crystal, symmetry, case, functional, result
BaNbO2(AsO4), P21/c, -, r2SCAN, total (electronic + ionic) dielectric constant 12
K4CoO4, P42/nmc, at 300 K, r²SCAN+U, median mean free path of heat-carrying phonons 13 nm; median group velocity of heat-carrying phonons 2.3 km s⁻¹; median τph (heat carriers) 4.2 ps
Sr3CaSn4O12, Pm, free holes, HSE06+SOC, thermopower S with 1e+18 carriers/cm³ at 600 K 772 μV/K; thermopower S with 1e+19 carriers/cm³ at 600 K 574 μV/K; thermopower S with 1e+20 carriers/cm³ at 600 K 376 μV/K; thermopower S with 1e+21 carriers/cm³ at 600 K 185 μV/K
modified-fluorite RuO2, -, -, r2SCAN, 1D u_rms(Ru) at 298 K 0.044 angstrom; 1D u_rms(O) at 298 K 0.058 angstrom